- AlN glass, Mo dopant on an Al site (MoAl), mean over sites: r2SCAN (remark: the same calculation in HSE06 failed its lab check in oxides; a learned potential made the glass) (+2/+3) thermodynamic transition level above the valence band edge -0.15 eV, (+1/+2) thermodynamic transition level above the valence band edge 0.64 eV, (0/+1) thermodynamic transition level above the valence band edge 1.58 eV, (−1/0) thermodynamic transition level above the valence band edge 2.21 eV
- Si0.167B0.333N0.5:H glass (40 at.% H, 1.727 g/cm3): r2SCAN+rVV10 (remark: a learned potential made the glass; this method failed its lab check; its conductivities tend to be low) thermal conductivity at 600 K from Allen-Feldman theory 0.820 W m-1 K-1
- germanium-antimony-sulfur glass (8 at.% Ge, 26 at.% Sb and 66 at.% S): r2SCAN+rVV10 (remark: a learned potential made the glass; its conductivities tend to be high) Cahill–Pohl κ_min at 300 K 0.32 W m-1 K-1, high-temperature k_min from the Cahill model 0.33 W m-1 K-1, longitudinal wave velocity 2.59 km/s, shear wave velocity 1.41 km/s
- Ta13.7Zr13.7Y4.5O68.2 glass: r2SCAN+rVV10 (remark: a learned potential made the glass) harmonic heat capacity at 100 K 0.149 J/g·K, harmonic heat capacity at 150 K 0.225 J/g·K, harmonic heat capacity at 200 K 0.284 J/g·K, harmonic heat capacity at 250 K 0.327 J/g·K, harmonic heat capacity at 300 K 0.360 J/g·K, harmonic heat capacity at 400 K 0.401 J/g·K
- In22.1Ga11.2Zn8.3O58.3 glass: r2SCAN+rVV10 (remark: a learned potential made the glass) mass density ρ_m 6.246 g cm⁻³, elastic modulus 111.825 GPa, average cation coordination 5.081, bond length averaged over all bonds 2.066 angstrom, energy of formation -1.801 eV atom⁻¹
- Al34La6O60 glass: r2SCAN+rVV10 (remark: a learned potential made the glass) electronic dielectric constant 3.03, static dielectric constant ε_0 11.0
- amorphous Ni76Mo14N10: r2SCAN (remark: a learned potential made the glass) mass density ρ_m 8.922 g cm⁻³, average coordination number 11.427, bond length averaged over all bonds 2.485 angstrom, energy of formation 0.101 eV atom⁻¹
- amorphous Al47Si21Hf19Ti13 oxide: r2SCAN+rVV10 (remark: a learned potential made the glass) dens. 4.41 g cm⁻³